{"compound": "WFeB2", "space_group": "Amm2", "method": "r2SCAN", "field gradient Vzz (W) [×10²¹ V/m²]": -7.67, "field gradient's asymmetry (W)": 0.18, "field gradient Vzz (Fe) [×10²¹ V/m²]": -1.53, "field gradient's asymmetry (Fe)": 0.18}
{"compound": "RbAg2VO4", "space_group": "I-42m", "method": "r2SCAN", "field gradient Vzz (V) [×10²¹ V/m²]": -1.05, "field gradient's asymmetry (V)": 0.00, "quadrupole coupling size (V) [MHz]": 1.32, "highest NQR line (V) [MHz]": 0.282, "field gradient Vzz (O) [×10²¹ V/m²]": -3.49, "field gradient's asymmetry (O)": 0.53}
{"compound": "La4GeSbTe2", "space_group": "P2/m", "method": "r²SCAN+rVV10", "field gradient Vzz (Ge) [×10²¹ V/m²]": 1.02, "field gradient's asymmetry (Ge)": 0.57, "quadrupole coupling size (Ge) [MHz]": 4.83, "highest NQR line (Ge) [MHz]": 0.784, "field gradient Vzz (Sb) [×10²¹ V/m²]": 2.07, "field gradient's asymmetry (Sb)": 0.61}
{"compound": "Y6SbAs2Se3", "space_group": "C2/m", "method": "r²SCAN+rVV10", "field gradient Vzz (Sb) [×10²¹ V/m²]": 1.59, "field gradient's asymmetry (Sb)": 0.37, "quadrupole coupling size (Sb) [MHz]": 20.9, "highest NQR line (Sb) [MHz]": 6.11, "field gradient Vzz (As) [×10²¹ V/m²]": 1.37, "field gradient's asymmetry (As)": 0.32}
{"compound": "Ag5CuSe4", "space_group": "Immm", "method": "r2SCAN", "field gradient Vzz (Cu) [×10²¹ V/m²]": -2.29, "field gradient's asymmetry (Cu)": 0.17, "quadrupole coupling size (Cu) [MHz]": 12.2, "highest NQR line (Cu) [MHz]": 6.12}
{"compound": "NbCr2Si6", "space_group": "C222", "method": "r2SCAN", "field gradient Vzz (Nb) [×10²¹ V/m²]": -4.14, "field gradient's asymmetry (Nb)": 0.69, "quadrupole coupling size (Nb) [MHz]": 32.1, "highest NQR line (Nb) [MHz]": 5.14, "field gradient Vzz (Cr) [×10²¹ V/m²]": -2.11, "field gradient's asymmetry (Cr)": 0.70}
{"compound": "NaTiVS4", "space_group": "Cm", "method": "r2SCAN", "field gradient Vzz (Na) [×10²¹ V/m²]": -0.72, "field gradient's asymmetry (Na)": 0.24, "quadrupole coupling size (Na) [MHz]": 1.81, "highest NQR line (Na) [MHz]": 0.913, "field gradient Vzz (Ti) [×10²¹ V/m²]": -1.72, "field gradient's asymmetry (Ti)": 0.10}
{"compound": "K2RhAgH6", "space_group": "P-3m1", "method": "r2SCAN", "field gradient Vzz (K) [×10²¹ V/m²]": 2.55, "field gradient's asymmetry (K)": 0.00, "quadrupole coupling size (K) [MHz]": 3.72, "highest NQR line (K) [MHz]": 1.86, "field gradient Vzz (Rh) [×10²¹ V/m²]": 3.69, "field gradient's asymmetry (Rh)": 0.00}
{"compound": "Th(SO4)(TeO3)", "space_group": "P21/c", "method": "r²SCAN+rVV10", "field gradient Vzz (Th) [×10²¹ V/m²]": 27.7, "field gradient's asymmetry (Th)": 0.83, "quadrupole coupling size (Th) [MHz]": 2080, "highest NQR line (Th) [MHz]": 566, "field gradient Vzz (Te) [×10²¹ V/m²]": -51.6, "field gradient's asymmetry (Te)": 0.24}
{"compound": "TiTa2Ru3", "space_group": "P4/mmm", "method": "r2SCAN", "field gradient Vzz (Ti) [×10²¹ V/m²]": -0.62, "field gradient's asymmetry (Ti)": 0.00, "quadrupole coupling size (Ti) [MHz]": 3.69, "highest NQR line (Ti) [MHz]": 0.790, "field gradient Vzz (Ta) [×10²¹ V/m²]": 2.17, "field gradient's asymmetry (Ta)": 0.00}
{"compound": "Sc6Ru5Cu", "space_group": "Immm", "method": "r2SCAN", "field gradient Vzz (Cu) [×10²¹ V/m²]": 1.06, "field gradient's asymmetry (Cu)": 0.13, "quadrupole coupling size (Cu) [MHz]": 5.64, "highest NQR line (Cu) [MHz]": 2.83}
{"compound": "Rb3AsF6", "space_group": "R3", "method": "r2SCAN", "field gradient Vzz (As) [×10²¹ V/m²]": -13.4, "field gradient's asymmetry (As)": 0.00, "quadrupole coupling size (As) [MHz]": 101, "highest NQR line (As) [MHz]": 50.4}
{"compound": "TlSrLaCl6", "space_group": "P-31c", "method": "r²SCAN+rVV10", "field gradient Vzz (Tl) [×10²¹ V/m²]": 3.52, "field gradient's asymmetry (Tl)": 0.00, "field gradient Vzz (Sr) [×10²¹ V/m²]": 2.16, "field gradient's asymmetry (Sr)": 0.00, "quadrupole coupling size (Sr) [MHz]": 15.9, "highest NQR line (Sr) [MHz]": 2.65}
{"compound": "SrGa", "space_group": "Pnma", "method": "r2SCAN", "field gradient Vzz (Sr) [×10²¹ V/m²]": 4.80, "field gradient's asymmetry (Sr)": 0.87, "quadrupole coupling size (Sr) [MHz]": 35.4, "highest NQR line (Sr) [MHz]": 5.52, "field gradient Vzz (Ga) [×10²¹ V/m²]": -3.41, "field gradient's asymmetry (Ga)": 0.99}
{"compound": "C17H11FN4O3S2", "space_group": "P-1", "method": "r²SCAN+rVV10", "field gradient Vzz (F) [×10²¹ V/m²]": 27.2, "field gradient's asymmetry (F)": 0.17}
{"compound": "Sr2Pt4AlGe3", "space_group": "P-4m2", "method": "r2SCAN", "field gradient Vzz (Sr) [×10²¹ V/m²]": 1.71, "field gradient's asymmetry (Sr)": 0.53, "quadrupole coupling size (Sr) [MHz]": 12.6, "highest NQR line (Sr) [MHz]": 2.05, "field gradient Vzz (Al) [×10²¹ V/m²]": -1.03, "field gradient's asymmetry (Al)": 0.00}
{"compound": "KPbVO5", "space_group": "C2/c", "method": "r2SCAN", "field gradient Vzz (K) [×10²¹ V/m²]": 2.84, "field gradient's asymmetry (K)": 0.70, "quadrupole coupling size (K) [MHz]": 4.14, "highest NQR line (K) [MHz]": 2.24, "field gradient Vzz (Pb) [×10²¹ V/m²]": -40.9, "field gradient's asymmetry (Pb)": 0.33}
{"compound": "Sc2ZrRu", "space_group": "Imm2", "method": "r2SCAN", "field gradient Vzz (Zr) [×10²¹ V/m²]": 7.98, "field gradient's asymmetry (Zr)": 0.11, "quadrupole coupling size (Zr) [MHz]": 34.0, "highest NQR line (Zr) [MHz]": 10.2, "field gradient Vzz (Ru) [×10²¹ V/m²]": -11.5, "field gradient's asymmetry (Ru)": 0.72}
{"compound": "SrBiIn2O6", "space_group": "R3", "method": "r2SCAN", "field gradient Vzz (Sr) [×10²¹ V/m²]": 7.07, "field gradient's asymmetry (Sr)": 0.00, "quadrupole coupling size (Sr) [MHz]": 52.1, "highest NQR line (Sr) [MHz]": 8.69, "field gradient Vzz (Bi) [×10²¹ V/m²]": -9.87, "field gradient's asymmetry (Bi)": 0.00}
{"compound": "Sr2GdCu2GaO7", "space_group": "Ima2", "method": "r²SCAN+U", "field gradient Vzz (Sr) [×10²¹ V/m²]": -3.25, "field gradient's asymmetry (Sr)": 0.65, "quadrupole coupling size (Sr) [MHz]": 24.0, "highest NQR line (Sr) [MHz]": 3.86, "field gradient Vzz (Gd) [×10²¹ V/m²]": -6.90, "field gradient's asymmetry (Gd)": 0.20}
{"compound": "ScGaO3", "space_group": "R-3", "method": "r2SCAN", "field gradient Vzz (Sc) [×10²¹ V/m²]": 1.93, "field gradient's asymmetry (Sc)": 0.00, "quadrupole coupling size (Sc) [MHz]": 10.3, "highest NQR line (Sc) [MHz]": 2.20, "field gradient Vzz (Ga) [×10²¹ V/m²]": 2.24, "field gradient's asymmetry (Ga)": 0.00}
{"compound": "tribromofluoromethane", "space_group": "Pnma", "method": "r²SCAN+rVV10", "field gradient Vzz (C) [×10²¹ V/m²]": 1.27, "field gradient's asymmetry (C)": 0.11, "field gradient Vzz (F) [×10²¹ V/m²]": 28.8, "field gradient's asymmetry (F)": 0.02}
{"compound": "HfGa2Al", "space_group": "I4/mmm", "method": "r2SCAN", "field gradient Vzz (Hf) [×10²¹ V/m²]": -6.77, "field gradient's asymmetry (Hf)": 0.00, "quadrupole coupling size (Hf) [MHz]": 552, "highest NQR line (Hf) [MHz]": 118, "field gradient Vzz (Ga) [×10²¹ V/m²]": -5.02, "field gradient's asymmetry (Ga)": 0.00}
{"compound": "HgCdTeSe", "space_group": "R3m", "method": "r²SCAN+rVV10", "field gradient Vzz (Cd) [×10²¹ V/m²]": 1.44, "field gradient's asymmetry (Cd)": 0.00, "field gradient Vzz (Te) [×10²¹ V/m²]": -1.92, "field gradient's asymmetry (Te)": 0.00, "field gradient Vzz (Se) [×10²¹ V/m²]": 1.46, "field gradient's asymmetry (Se)": 0.00}
{"compound": "copper diphosphide", "space_group": "P21/c", "method": "r2SCAN", "field gradient Vzz (Cu) [×10²¹ V/m²]": 4.23, "field gradient's asymmetry (Cu)": 0.48, "quadrupole coupling size (Cu) [MHz]": 22.5, "highest NQR line (Cu) [MHz]": 11.7}
{"compound": "Ni2Cu5Ga", "space_group": "Pbam", "method": "r2SCAN", "field gradient Vzz (Ni) [×10²¹ V/m²]": -2.22, "field gradient's asymmetry (Ni)": 0.23, "quadrupole coupling size (Ni) [MHz]": 8.71, "highest NQR line (Ni) [MHz]": 4.39, "field gradient Vzz (Ga) [×10²¹ V/m²]": 4.34, "field gradient's asymmetry (Ga)": 0.03}
{"compound": "Ba2Mo2N5", "space_group": "C2/m", "method": "r2SCAN", "field gradient Vzz (Ba) [×10²¹ V/m²]": -10.8, "field gradient's asymmetry (Ba)": 0.67, "quadrupole coupling size (Ba) [MHz]": 61.7, "highest NQR line (Ba) [MHz]": 33.0, "field gradient Vzz (Mo) [×10²¹ V/m²]": 13.3, "field gradient's asymmetry (Mo)": 0.34}
{"compound": "K3BiPu2S6", "space_group": "C2/m", "method": "r²SCAN+rVV10", "field gradient Vzz (Bi) [×10²¹ V/m²]": -7.11, "field gradient's asymmetry (Bi)": 0.04, "quadrupole coupling size (Bi) [MHz]": 72.6, "highest NQR line (Bi) [MHz]": 12.1}
{"compound": "BaSrMgWO6", "space_group": "F-43m", "method": "r2SCAN", "field gradient Vzz (Ba) [×10²¹ V/m²]": 0.00, "field gradient Vzz (Sr) [×10²¹ V/m²]": 0.00, "field gradient Vzz (Mg) [×10²¹ V/m²]": 0.00, "field gradient Vzz (W) [×10²¹ V/m²]": 0.00, "field gradient Vzz (O) [×10²¹ V/m²]": 0.96, "field gradient's asymmetry (O)": 0.94}
{"compound": "Mn2FeInC", "space_group": "P4/mmm", "method": "r2SCAN", "field gradient Vzz (Mn) [×10²¹ V/m²]": -9.20, "field gradient's asymmetry (Mn)": 0.09, "quadrupole coupling size (Mn) [MHz]": 73.4, "highest NQR line (Mn) [MHz]": 22.0, "field gradient Vzz (Fe) [×10²¹ V/m²]": -6.81, "field gradient's asymmetry (Fe)": 0.15}
{"compound": "PdAg2", "space_group": "I4/mmm", "method": "r2SCAN", "field gradient Vzz (Pd) [×10²¹ V/m²]": 1.09, "field gradient's asymmetry (Pd)": 0.00, "quadrupole coupling size (Pd) [MHz]": 17.4, "highest NQR line (Pd) [MHz]": 5.21, "field gradient Vzz (Ag) [×10²¹ V/m²]": -0.64, "field gradient's asymmetry (Ag)": 0.00}
{"compound": "RbYCuSe3", "space_group": "P21/m", "method": "r²SCAN+rVV10", "field gradient Vzz (Rb) [×10²¹ V/m²]": -2.67, "field gradient's asymmetry (Rb)": 0.29, "quadrupole coupling size (Rb) [MHz]": 8.62, "highest NQR line (Rb) [MHz]": 4.37, "field gradient Vzz (Y) [×10²¹ V/m²]": 2.42, "field gradient's asymmetry (Y)": 0.01}